First-principles data

1. 1T-ZrSe$_2$ (space group P-3m1): PBE+D3(BJ) energy relative to the P42/nmc structure -241.8 meV/atom
2. ZrS$_2$ (space group P2$_1$/c): GFN1-xTB (tight binding) energy relative to the P42/nmc structure -50.11 meV/atom